Simulation summary

DFT-PBEsol predicts that TaNi₂Zn (space group P4/mmm) has a DOS within ~0.4 eV of E_F of 0.604 states/eV per atom, an arithmetic mean of the Voigt and Reuss shear moduli of 77.43 GPa, a modulus of elasticity (Hill average) of 205.2 GPa, a Voigt-Reuss-Hill Poisson ratio ν_VRH of 0.325, an aggregate compressional wave velocity V_P of 5.005 km s⁻¹ and an isotropic aggregate V_S of 2.549 km s⁻¹.
RS-DDH predicts that CaBiS₂Cl (space group C2/m) has a calculated largest gap near E_F of 3.153 eV and a calculated HOMO-LUMO energy gap ΔE_HL of 3.153 eV.
AM05 gives Zr₃Au₂Al (space group Fd-3m) (remark: doubtful: it includes the strain energy of another functional's geometry) a formation energy of -0.51 eV per atom.
PBEsol+D3 predicts that a neutral v_Te center (site 1 of 2) in ordered Cd₀.₈Hg₀.₂S₀.₆Te₀.₄ (space group Cm) (30-atom supercell, elemental reference states) (remark: doubtful: it includes the strain energy of another functional's geometry) has a defect formation energy of 2.57 eV.
DFT-PBEsol gives a Pt_V center in scheelite-type yttrium orthovanadate (1/4 substitution) a M_tot per cell of 1 μ_B and a largest local magnetic moment (spin contribution) of 0.363 μ_B.
DFT-PBEsol predicts that W substituting for V (site 1 of 2) in Ta2NbV2N5 (space group P3m1) (1 in 8) has a DOS within ~0.4 eV of E_F of 0.120 states/eV per atom.
DFT-r2SCAN gives a neutral v_Ge center (next to 5 Ge, 3 Mo and 2 W) in ordered W₀.₅Mo₀.₅Ge₂ (space group Cmmm) (supercell of 36 atoms) a DOS within ~0.4 eV of E_F of 0.338 states/eV per atom.
r2SCAN+D3(BJ)-ATM gives a neutral Oᵢ center in Ga₃N₂P (space group R3) (supercell of 24 atoms) a calculated largest gap near E_F of 0.839 eV and a calculated HOMO-LUMO energy gap ΔE_HL of 0.839 eV.
DFT-PBEsol gives the (001) surface of Ti8Nb (space group I4/mmm) (4.0 Å film) a calculated band-gap energy of 0.00 eV.
PET-OMat-S (machine-learned potential) gives a neutral Ge_Br center (5-fold site) in Ba₄GeBr₄ (space group C2/m) (27-atom supercell, elemental reference states) a defect formation energy of 4.36 eV.
DFT (LDA) predicts that Li substituting for Al in purple plague (AuAl2) (space group Fm-3m) (1 in 32) (remark: doubtful) has a DOS within ~0.4 eV of E_F of 0.351 states/eV per atom.
DFT-HSE06 gives a slab model of the (100) surface of YMnFeGe₂ (around 8 angstroms thick, outermost manganese swapped out for copper) a calculated band-gap energy of 0.00 eV.
DFT-PBEsol gives a neutral v_Si center (next to 3 Co and 1 Ni) in HfCoNiSi₃ (space group R3m) (24-atom supercell, elemental reference states) a defect formation energy of 1.83 eV.
DFT-PBEsol predicts that Ti₅Ni₆Al (001) (space group Immm) (t_film = 12.0 Å) has a surface energy σ of 2.13 J m-2.
HSE06+SOC gives vanadium replacing W (next to 5 S and 1 Te) in a sheet of ordered WS₁.₅Te₀.₅ (1/12 substitution) a calculated largest gap near E_F of 0.985 eV, a calculated HOMO-LUMO energy gap ΔE_HL of 0.431 eV, a M_tot per cell of 1.012 μ_B, a largest local magnetic moment (spin contribution) of 1.048 μ_B and a largest absolute orbital contribution to an atom's magnetic moment of 0.262 μ_B.
DFT-r2SCAN gives BaLa₂O₂ (space group I4/mmm) an average volume per atom of 34.7 Å³ per atom.